Simulation summary

We ran BLYP on Rb2AuCl in R-3m, no. 166 and found that its formation energy is -1.3 eV/atom.
We ran HSE on BaHf2As2 in I4/mmm, no. 139 and found that its formation energy is -0.9 eV/atom.
When V2Ru3Ir3 in P-6m2 is calculated with PET-MAD-S 1.6 (machine-learned potential), the formation energy is -0.4 eV/atom.
We ran r²SCAN+D4 on CsAgF2 in R-3m (remark: doubtful: it includes the strain energy of another functional's geometry) and found that its formation energy is -1.9 eV/atom.
We ran HSE on TiNbAl4 in Amm2, no. 38 and found that its formation energy is -0.5 eV/atom.
When CuAuIn2Te4 in I-4, no. 82 is calculated with GGA-PBEsol, the formation energy is -0.2 eV/atom.
When LaSiAl3 in I4mm is calculated with OFR2, the formation energy is -0.4 eV/atom.
We ran r²SCAN on Sc2AgGa in Fm-3m, no. 225 and found that its formation energy is -0.5 eV/atom.